{"formula": "beta-Li3AsO4", "case": "+2.4% strain along [001], no Poisson relaxation", "xc": "SCAN", "direction-averaged hole mass mh (harmonic mean) [m_e]": 2.990}
{"formula": "ZrCl4", "sg": "P2/c, #13", "case": "pressure: 6 GPa", "xc": "LDA", "remark": "doubtful", "direction-averaged hole mass mh (harmonic mean) [m_e]": 1.027}
{"formula": "GeSi2O6", "sg": "C2/c", "case": "on the lattice of SnSi2O6", "xc": "r2SCAN", "remark": "doubtful", "direction-averaged hole mass mh (harmonic mean) [m_e]": 3.454}
{"formula": "SiO2", "sg": "C2/c, #15", "xc": "PBEsol", "remark": "doubtful", "direction-averaged hole mass mh (harmonic mean) [m_e]": 2.545}
{"formula": "GaTaC2", "sg": "P63mc, #186", "xc": "PBEsol", "direction-averaged hole mass mh (harmonic mean) [m_e]": 0.985}
{"formula": "Ga2Al2AsP3", "sg": "Fmm2", "case": "-1% uniaxial strain along [010]", "xc": "PBE", "direction-averaged hole mass mh (harmonic mean) [m_e]": 0.245, "strain energy per atom [meV per atom]": 0.832, "σ_uniaxial (tensile > 0) [GPa]": -1.243}
{"formula": "cubic CsTlCl3", "sg": "Fm-3m", "case": "+3% uniaxial strain along [111]", "xc": "LDA", "direction-averaged hole mass mh (harmonic mean) [m_e]": 0.494, "strain energy per atom [meV per atom]": 0.366, "σ_uniaxial (tensile > 0) [GPa]": 0.068}
{"formula": "BaPbTi2O6", "sg": "Pmm2, #25", "case": "at the lattice parameters of BaPbZr2O6", "xc": "PBEsol+U", "remark": "doubtful", "direction-averaged hole mass mh (harmonic mean) [m_e]": 1.308}
{"formula": "AgBi2S3Br", "sg": "P21/m, #11", "xc": "MS2", "direction-averaged hole mass mh (harmonic mean) [m_e]": 0.541}
{"formula": "BiLaO3", "sg": "Pmm2, #25", "xc": "WC", "direction-averaged hole mass mh (harmonic mean) [m_e]": 3.638}
{"formula": "spinel ZnCr2S4", "xc": "r2SCAN+rVV10", "direction-averaged hole mass mh (harmonic mean) [m_e]": 1.810, "largest on-site spin moment [Bohr magnetons]": 2.756}
{"formula": "Al2SbAs", "sg": "P-4m2, #115", "xc": "LDA", "direction-averaged hole mass mh (harmonic mean) [m_e]": 0.212, "modulus of rigidity (Hill average) [GPa]": 33.98, "VRH Young's modulus [GPa]": 86.70, "elastic stiffness coefficient c11 [GPa]": 117.2, "elastic stiffness coefficient c12 [GPa]": 28.35}
{"formula": "CsInCl2", "sg": "Cmcm, #63", "xc": "PBE", "direction-averaged hole mass mh (harmonic mean) [m_e]": 0.731}
{"formula": "HgIn2Se4", "sg": "I-4, #82", "xc": "PBEsol", "direction-averaged hole mass mh (harmonic mean) [m_e]": 0.156}
{"formula": "Cu3TaAs2I2", "sg": "Cmm2, #35", "case": "biaxial ε∥ = -0.75%, (010) plane", "xc": "PW91", "direction-averaged hole mass mh (harmonic mean) [m_e]": 0.496, "strain energy per atom [meV per atom]": 0.580, "mean biaxial stress (tension positive) [GPa]": -0.490}
{"formula": "Mg4S3Te", "sg": "Pm", "xc": "SCAN", "direction-averaged hole mass mh (harmonic mean) [m_e]": 0.676}